WZn₃As₄ [P-1]
functional: r²SCAN+rVV10
ΔEf: -0.1 eV per atom

K₂Pd₃Ge [R-3m]
functional: DFT (r2SCAN)
magnetic moment per atom: 0.0 μB per atom

LaRhGa₄Ge₂ [P4/mmm]
functional: DFT (r2SCAN)
ρ: 7.28 g/cm^3
formation energy ΔEcp relative to the most competing phases: 23 meV per atom
E_coh: 4.11 eV per atom
Fermi-level density of states: 0.29 per eV per atom

FeNiAs [P4/nmm]
functional: DFT-PBEsol
calculated band-gap energy: 0.0 eV

GaZr₃N₅ [Cm]
functional: DFT (r2SCAN)
ΔEf: -1.5 eV per atom

Ba6Hf3TaMoTcO18 [P63mc]
functional: hybrid DFT (HSE06)
calculated minimum direct energy gap: 2.28 eV

CoHf2O5 [Cmc21]
functional: r²SCAN+U
remark: the magnetic order is undecided
maximum magnetic moment on an individual atom: 2.44 Bohr magnetons
magnetization: 0.08 T
energy of the lowest non-ferromagnetic order relative to the ferromagnetic state: -52 meV per magnetic atom

Ba2Ti2Te5 [I4/mmm]
functional: DFT (r2SCAN)
average volume per atom: 33 A^3/atom

NbCr₂C₂(131) slab [Cmcm]
functional: DFT (r2SCAN)
surface energy per unit area: 2.1 J m⁻²

Re3SiAs6 [I4/mmm]
functional: r²SCAN+rVV10
ΔEf: -0.1 eV per atom

Cu₂MnIn₂V₄O₁₆ [C2/m]
functional: r²SCAN+U
remark: the magnetic order is undecided
maximum magnetic moment on an individual atom: 4.13 Bohr magnetons
magnetization: 0.12 T
energy of the lowest non-ferromagnetic order relative to the ferromagnetic state: -20 meV per magnetic atom

FePd2 [I4/mmm]
functional: DFT (r2SCAN)
ρ: 10.51 g/cm^3
formation energy ΔEcp relative to the most competing phases: -8 meV per atom
E_coh: 4.45 eV per atom
Fermi-level density of states: 0.58 per eV per atom